Simulation summary

Formula  Symmetry  System  Theory  Remark  Result
thallium(I) orthovanadate (Tl₃VO₄)  Imm2  uniaxial ε_[100] = +1.5%, ε_⊥ = 0  r²SCAN  -  min. optical phonon freq. at Γ (imag. as negative) 22.40 1/cm; mean clamped-ion dielectric constant 5.121; orientationally averaged refractive index in the long-wavelength limit 2.263
Mg₂HgZn₃S₆  P3m1  -  r²SCAN  -  min. optical phonon freq. at Γ (imag. as negative) 24.35 1/cm
aluminum orthoniobate (AlNbO₄)  F4̄3m  -  AM05  -  min. optical phonon freq. at Γ (imag. as negative) 54.42 1/cm; mean clamped-ion dielectric constant 2.301; orientationally averaged refractive index in the long-wavelength limit 1.517; optical birefringence (extraordinary minus ordinary) 0.000
CaLa₂O₄  Fd3̄m  -  GGA-PBEsol  -  min. optical phonon freq. at Γ (imag. as negative) 47.90 1/cm; mean clamped-ion dielectric constant 3.929; orientationally averaged refractive index in the long-wavelength limit 1.982; optical birefringence (extraordinary minus ordinary) 0.000
β-gold monoselenide  -  -  HSE06+D3(BJ)  -  min. optical phonon freq. at Γ (imag. as negative) 55.95 1/cm
GeSi3  P2/m  -1.5% biaxial strain in the (010) plane  GFN1-xTB (tight binding)  -  min. optical phonon freq. at Γ (imag. as negative) 64.62 1/cm
Pd₅Sn  C2/m  -  r²SCAN  -  min. optical phonon freq. at Γ (imag. as negative) 97.29 1/cm
SnCdZn6Se8  P-42m  -  GGA-PBEsol  -  min. optical phonon freq. at Γ (imag. as negative) 15.83 1/cm
V₂Mn₃Al  Cmmm  uniaxially strained by +0.8% along [100]  PET-OMat-S (machine-learned potential)  -  min. optical phonon freq. at Γ (imag. as negative) 170.9 1/cm
Al₂Ga₄As₃Sb₃  P3m1  -  PET-OMat-S+D3(BJ) (machine-learned potential)  -  min. optical phonon freq. at Γ (imag. as negative) 29.39 1/cm; directionally averaged lattice thermal conductivity κ_L at 300 K 16.44 W/(m·K); 300 K lattice thermal conductivity (LTC) transverse to the c axis 18.76 W/(m·K); c-axis lattice thermal conductivity at 300 K 11.80 W/(m·K); isotopically pure lattice thermal conductivity κ_pure at 300 K, averaged over x, y and z 16.72 W/(m·K)
Cd₃Zn₄Se₇  R3  -  HSE06  -  min. optical phonon freq. at Γ (imag. as negative) 52.80 1/cm
Sr₃SSe₂  P3̄m1  -  MACE-MPA-0+D3(BJ) (machine-learned potential)  -  min. optical phonon freq. at Γ (imag. as negative) 79.24 1/cm
SnPb₂SiO₈  P2/m  -  MACE-MPA-0 (machine-learned potential)  -  min. optical phonon freq. at Γ (imag. as negative) -151.2 1/cm
LiRh₂In  Fm3̄m  -  GGA-PBEsol  -  min. optical phonon freq. at Γ (imag. as negative) 138.6 1/cm
Cd₂In₂O₅  R3m  -  GGA-PBEsol  -  min. optical phonon freq. at Γ (imag. as negative) 37.74 1/cm
TiSSe  Pmn21  -  r²SCAN+rVV10  -  min. optical phonon freq. at Γ (imag. as negative) 20.17 1/cm
Al₄AsSb₃  P4̄m2  -  r²SCAN  -  min. optical phonon freq. at Γ (imag. as negative) 63.34 1/cm; directionally averaged lattice thermal conductivity κ_L at 300 K 41.31 W/(m·K); 300 K lattice thermal conductivity (LTC) transverse to the c axis 44.71 W/(m·K); c-axis lattice thermal conductivity at 300 K 34.51 W/(m·K); isotopically pure lattice thermal conductivity κ_pure at 300 K, averaged over x, y and z 42.69 W/(m·K)
Sn₄SSe₃  Pmmm  lattice fixed to that of Pb₄SSe₃  GGA-PBEsol  -  min. optical phonon freq. at Γ (imag. as negative) -107.2 1/cm
TaNb₂W₂V  Cmmm  -  PET-OMAD-S (machine-learned potential)  -  min. optical phonon freq. at Γ (imag. as negative) 51.96 1/cm
magnesium germanium nitride (MgGeN₂)  R3̄m  -  r²SCAN  -  min. optical phonon freq. at Γ (imag. as negative) 214.2 1/cm; directionally averaged lattice thermal conductivity κ_L at 300 K 20.99 W/(m·K); 300 K lattice thermal conductivity (LTC) transverse to the c axis 23.29 W/(m·K); c-axis lattice thermal conductivity at 300 K 16.38 W/(m·K); isotopically pure lattice thermal conductivity κ_pure at 300 K, averaged over x, y and z 22.25 W/(m·K)
wurtzite cadmium(II) telluride  P6₃mc  uniaxially strained by -1% along [0001]  optB88-vdW  -  min. optical phonon freq. at Γ (imag. as negative) 27.42 1/cm
B₂Al₄P₅As  P3m1  -  HSE06  -  min. optical phonon freq. at Γ (imag. as negative) 61.86 1/cm
ScBr2I  C2/m  -  rVV10  doubtful: it relaxed to a cell whose proportions differ from the given one's by over 8%  min. optical phonon freq. at Γ (imag. as negative) -180.3 1/cm
Zn4SSeTe2  Cm  -1.5% uniaxial strain along [010]  GGA-PBEsol  -  min. optical phonon freq. at Γ (imag. as negative) 45.75 1/cm